DFT results

Eu$_{3}$Pd$_{2}$P$_{4}$ [No. 12] by r2SCAN -> resistivity × MFP, worst axis 64.7 ×10⁻¹⁶ Ω m², spin polarization of the current -46 %
La2Pt2Cu [Immm] by r2SCAN -> resistivity × MFP, worst axis 20.0 ×10⁻¹⁶ Ω m²
Yb$_{2}$GaAsO$_{6}$ [No. 12] by r2SCAN -> resistivity × MFP, worst axis 39.2 ×10⁻¹⁶ Ω m²
ordered SrIn$_{0.5}$Ga$_{1.5}$ [No. 8] by r2SCAN -> resistivity × MFP, worst axis 61.7 ×10⁻¹⁶ Ω m²